Calculated properties

1. Si(111) capped by a monolayer of H, one on each topmost Si, etch step (*Si)GeHF2 + H2O(g) → *SiH + GeHF2(OH)(g) (H2O breaking the last Ge-Si back bond), 1.15 nm² cell: r²SCAN+rVV10 Ge-O distance at the transition state (a bond that the reaction forms) 1.89 Å, Si-H distance at the transition state (a bond that the reaction forms) 1.92 Å, O-H distance at the transition state (a bond that the reaction breaks) 1.16 Å, Ge-Si distance at the transition state (a bond that the reaction breaks) 3.01 Å, lower bound on the transition state's imaginary frequency 991 cm-1